{"compound": "dissociation of adsorbed SiICH₃ into SiCH₃* and I* on Si-terminated t-WSi₂(112) (tetragonal)", "method": "harmonic transition-state theory on r²SCAN+rVV10//rev-vdW-DF2", "remark": "the same calculation in rev-vdW-DF2 missed its lab check on barriers; the saddle is mainly another motion than the bond's breaking", "log10 of the forward rate constant in s⁻¹ at 200 °C": 10.6, "log10 of the forward rate constant in s⁻¹ at 300 °C": 10.9, "log10 of the forward rate constant in s⁻¹ at 400 °C": 11.2, "log10 k_b (s⁻¹ per site, unit coverages) at 300 °C": 7.7}
{"compound": "scission of surface-bound Ru(C₂H₄)Cl₃ into surface-bound RuCl₃ and C₂H₄ on Ru(0001)", "method": "harmonic transition-state theory on r²SCAN+rVV10//rev-vdW-DF2", "remark": "the same calculation in rev-vdW-DF2 missed its lab check on barriers; further bonds break past the saddle", "log10 of the forward rate constant in s⁻¹ at 200 °C": 7.2, "log10 of the forward rate constant in s⁻¹ at 300 °C": 8.3, "log10 of the forward rate constant in s⁻¹ at 400 °C": 9.0, "log10 k_b (s⁻¹ per site, unit coverages) at 300 °C": 10.5}
{"compound": "reaction Al(N(CH3)2)(iPr-amd)* → Al(N(CH3)2)* + iPr-amd* on Al/Ni-terminated NiAl(110)", "system": "iPr-amd: N,N'-diisopropylacetamidinate", "method": "harmonic transition-state theory on optB88-vdW//rev-vdW-DF2", "remark": "the same calculation in rev-vdW-DF2 missed its lab check on barriers; the saddle has no imaginary mode on a rigid slab; DFT didn't follow the whole path", "log10 of the forward rate constant in s⁻¹ at 200 °C": -1.5, "log10 of the forward rate constant in s⁻¹ at 300 °C": 1.1, "log10 of the forward rate constant in s⁻¹ at 400 °C": 3.0, "log10 k_b (s⁻¹ per site, unit coverages) at 300 °C": 8.8}
{"compound": "surface decomposition of TiF₃* to TiF₂* + F* on the Si termination of TiSi₂(111) in the C54 phase", "method": "harmonic transition-state theory on RPBE//rev-vdW-DF2", "remark": "the saddle has no imaginary mode on a rigid slab", "log10 of the forward rate constant in s⁻¹ at 200 °C": 5.8, "log10 of the forward rate constant in s⁻¹ at 300 °C": 7.0, "log10 of the forward rate constant in s⁻¹ at 400 °C": 7.8, "log10 k_b (s⁻¹ per site, unit coverages) at 300 °C": 9.4}
{"compound": "reaction CH₃CCHC(CH₂)O* + O* → CH₃CCHC(CH)O* + OH* on the Mo(321) surface", "method": "harmonic transition-state theory on optB88-vdW//rev-vdW-DF2", "remark": "the same calculation in rev-vdW-DF2 missed its lab check on barriers", "log10 k_fwd (s⁻¹ per site, unit coverages) at 200 °C": -1.4, "log10 k_fwd (s⁻¹ per site, unit coverages) at 300 °C": 1.0, "log10 k_fwd (s⁻¹ per site, unit coverages) at 400 °C": 2.8, "log10 k_b (s⁻¹ per site, unit coverages) at 300 °C": 4.6}
{"compound": "CH₂CHCHCO(a) → CHCHCHCO(a) + H(a) on the Rh(211) facet", "method": "harmonic transition-state theory on rev-vdW-DF2", "remark": "this method missed its lab check on barriers", "log10 of the forward rate constant in s⁻¹ at 200 °C": 8.4, "log10 of the forward rate constant in s⁻¹ at 300 °C": 9.2, "log10 of the forward rate constant in s⁻¹ at 400 °C": 9.7, "log10 k_b (s⁻¹ per site, unit coverages) at 300 °C": 7.3, "log₁₀ of the surface reaction probability per collision from the gas phase at 300 °C": 0.0}
{"compound": "SiHF(a) → SiF(a) + H(a) on the Ir(211) facet", "method": "harmonic transition-state theory on optB88-vdW//rev-vdW-DF2", "remark": "the same calculation in rev-vdW-DF2 missed its lab check on barriers; the saddle is mainly another motion than the bond's breaking", "log10 of the forward rate constant in s⁻¹ at 200 °C": 11.3, "log10 of the forward rate constant in s⁻¹ at 300 °C": 11.5, "log10 of the forward rate constant in s⁻¹ at 400 °C": 11.6, "log10 k_b (s⁻¹ per site, unit coverages) at 300 °C": -0.9}
{"compound": "dissociation of adsorbed SiHI₂ into SiI₂* and H* on Si-terminated t-MoSi₂(112) (tetragonal)", "method": "harmonic transition-state theory on optB88-vdW//rev-vdW-DF2", "remark": "the same calculation in rev-vdW-DF2 missed its lab check on barriers", "log10 of the forward rate constant in s⁻¹ at 200 °C": 6.6, "log10 of the forward rate constant in s⁻¹ at 300 °C": 7.6, "log10 of the forward rate constant in s⁻¹ at 400 °C": 8.3}